B2CaO6Zn2 (space group P-3, trigonal)
functional: r2SCAN+rVV10
convex hull distance ΔE_hull: 122 meV per atom
cohesion energy: 5.58 eV per atom
mass density: 3.72 g cm⁻³